DFT results

ScHf$_{2}$Ir$_{3}$ (space group P4/mmm) by DFT-r2SCAN → average volume per atom 17.1 A^3/atom
ScInN$_{2}$ (space group R$\bar{3}$m) by DFT-r2SCAN → average volume per atom 12.1 A^3/atom
In$_{4}$Se$_{3}$S (space group R3m), P = 0.5 GPa by r2SCAN+D4 → average volume per atom 28.4 A^3/atom
Ta2Ti2Ru (space group I4/mmm) by BLYP → average volume per atom 17.3 A^3/atom
Ga$_{4}$AlNSb$_{4}$ (space group R3m) by DFT-HSE06 → average volume per atom 25.5 A^3/atom
Ga$_{3}$NP$_{2}$ (space group P6$_{3}$mc) by PET-MAD-S 1.6 (machine-learned potential) → average volume per atom 17.1 A^3/atom
As2H2K3RbZn2 (space group Pm), -2.4% [001] uniaxial strain by SevenNet-l3i5+D3(BJ) (machine-learned potential) → average volume per atom 25.0 A^3/atom
AuSiAs (space group R3m) by DFT-r2SCAN → average volume per atom 22.6 A^3/atom
Hf$_{2}$VCN$_{2}$ (space group Cm) by PET-OMat-S (machine-learned potential) → average volume per atom 11.2 A^3/atom
SrLaCu4Si4 (space group Cmmm) by PET-OMAD-S (machine-learned potential) → average volume per atom 16.6 A^3/atom
Sc$_{2}$CF$_{2}$ (space group R$\bar{3}$m), biaxial ε$_{∥}$ = +2.25%, (0001) plane by PET-MAD-S 1.6+D3(BJ) (machine-learned potential) → average volume per atom 13.3 A^3/atom
HfZr$_{3}$GeSi (space group C2) by PET-MAD-S 1.6 (machine-learned potential) → average volume per atom 19.6 A^3/atom